DFT results

Within DFT (r2SCAN), La5Rh3In2 (I213, cubic) is found to have a La 5d contribution to N(EF) in states per eV per La atom of 1.12, a La 4f contribution to N(EF) in states per eV per La atom of 0.12, a Rh 4d contribution to N(EF) in states per eV per Rh atom of 0.40, an In 5s contribution to N(EF) in states per eV per In atom of 0.038 and an In 5p contribution to N(EF) in states per eV per In atom of 0.84.

Ti4WC4N (R-3m, rhombohedral) was studied in DFT (r2SCAN), where its Ti 3d contribution to N(EF) in states per eV per Ti atom equals 0.48, its W 5d contribution to N(EF) in states per eV per W atom equals 0.56, its C 2p contribution to N(EF) in states per eV per C atom equals 0.15 and its N 2p contribution to N(EF) in states per eV per N atom equals 0.097.

Within DFT (r2SCAN), Sc3RuPd2 (P4/mmm, tetragonal) is found to have a Sc 3d contribution to N(EF) in states per eV per Sc atom of 0.50, a Ru 4d contribution to N(EF) in states per eV per Ru atom of 0.32 and a Pd 4d contribution to N(EF) in states per eV per Pd atom of 0.23.

Y10Au3As8O10 (I4) was studied in DFT (r2SCAN), where its Y 4d contribution to N(EF) in states per eV per Y atom equals 0.017, its Au 5d contribution to N(EF) in states per eV per Au atom equals 0.073, its As 4s contribution to N(EF) in states per eV per As atom equals 0.020, its As 4p contribution to N(EF) in states per eV per As atom equals 0.11 and its O 2p contribution to N(EF) in states per eV per O atom equals 0.002.

Within DFT (r2SCAN), Ir2Ga9 (P21/c) is found to have an Ir 5d contribution to N(EF) in states per eV per Ir atom of 0.18, a Ga 4s contribution to N(EF) in states per eV per Ga atom of 0.043 and a Ga 4p contribution to N(EF) in states per eV per Ga atom of 0.16.

Within DFT (r2SCAN), ScRhCu4 (F-43m, cubic) is found to have a Sc 3d contribution to N(EF) in states per eV per Sc atom of 1.11, a Rh 4d contribution to N(EF) in states per eV per Rh atom of 0.69 and a Cu 3d contribution to N(EF) in states per eV per Cu atom of 0.15.

Within DFT (r2SCAN), Sc5Bi2 (Cmcm, orthorhombic) is found to have a Sc 3d contribution to N(EF) in states per eV per Sc atom of 1.06, a Bi 6s contribution to N(EF) in states per eV per Bi atom of 0.005 and a Bi 6p contribution to N(EF) in states per eV per Bi atom of 0.068.

Within DFT (r2SCAN), Sc4NSe3 (Cmmm, orthorhombic) is found to have a Sc 3d contribution to N(EF) in states per eV per Sc atom of 0.75, a N 2p contribution to N(EF) in states per eV per N atom of 0.041 and a Se 4p contribution to N(EF) in states per eV per Se atom of 0.072.

La2ScIn (P21/m) was studied in DFT (r2SCAN), where its La 5d contribution to N(EF) in states per eV per La atom equals 0.73, its La 4f contribution to N(EF) in states per eV per La atom equals 0.085, its Sc 3d contribution to N(EF) in states per eV per Sc atom equals 0.79, its In 5s contribution to N(EF) in states per eV per In atom equals 0.023 and its In 5p contribution to N(EF) in states per eV per In atom equals 0.36.

SbP2O6 (Cmcm, orthorhombic) was studied in DFT (r2SCAN), where its Sb 5s contribution to N(EF) in states per eV per Sb atom equals 0.063, its Sb 5p contribution to N(EF) in states per eV per Sb atom equals 0.28, its P 3p contribution to N(EF) in states per eV per P atom equals 0.004 and its O 2p contribution to N(EF) in states per eV per O atom equals 0.011.

Mg2Al3B10 (P6/mmm, hexagonal) was studied in DFT (r2SCAN), where its Al 3p contribution to N(EF) in states per eV per Al atom equals 0.042 and its B 2p contribution to N(EF) in states per eV per B atom equals 0.097.

Within r2SCAN+rVV10, SrAgBi (P63/mmc, hexagonal) is found to have a Sr 4d contribution to N(EF) in states per eV per Sr atom of 0.008, an Ag 4d contribution to N(EF) in states per eV per Ag atom of 0.002, a Bi 6s contribution to N(EF) in states per eV per Bi atom of 0.001 and a Bi 6p contribution to N(EF) in states per eV per Bi atom of 0.013.

Within DFT (r2SCAN), CaMg2Rh2 (P4/mbm) is found to have a Ca 3d contribution to N(EF) in states per eV per Ca atom of 0.22 and a Rh 4d contribution to N(EF) in states per eV per Rh atom of 0.28.

Within DFT (r2SCAN), PdPt6Al (P4/mmm, tetragonal) is found to have a Pd 4d contribution to N(EF) in states per eV per Pd atom of 0.66, a Pt 5d contribution to N(EF) in states per eV per Pt atom of 0.96 and an Al 3p contribution to N(EF) in states per eV per Al atom of 0.10.

Within DFT (r2SCAN), HfZr3Au2 (P4mm, tetragonal) is found to have a Hf 5d contribution to N(EF) in states per eV per Hf atom of 0.29, a Zr 4d contribution to N(EF) in states per eV per Zr atom of 0.36 and an Au 5d contribution to N(EF) in states per eV per Au atom of 0.046.

PdRh2Se4 (C2/m, monoclinic) was studied in DFT (r2SCAN), where its Pd 4d contribution to N(EF) in states per eV per Pd atom equals 0.76, its Rh 4d contribution to N(EF) in states per eV per Rh atom equals 0.44 and its Se 4p contribution to N(EF) in states per eV per Se atom equals 0.44.